Calculated properties

[HSE06 on r2SCAN geometries] amorphous InGaZnO4 with a low mass density of 5.24 g cm⁻³, In atom (neighbours O at 2.03, 2.17, 2.25 and 2.33 Å; nearest metal In at 2.99 Å; 2.25 Å from the defect) with the most spin in its sphere at an O vacancy holding one H (charge 0; as H on metal; the missing O was bonded to 2 In and 2 Zn; nearest metals In at 1.8 Å, In at 2.2 Å, Zn at 2.3 Å, Zn at 2.5 Å and Ga at 4.0 Å) (remark: a learned potential made the glass; this form is never the stable one in HSE06): site-projected s spin magnetisation (PAW sphere) = 0.150 electrons, p-orbital spin population in the atom's PAW sphere = 0.062 electrons, on-site d spin population (PAW sphere) = 0.007 electrons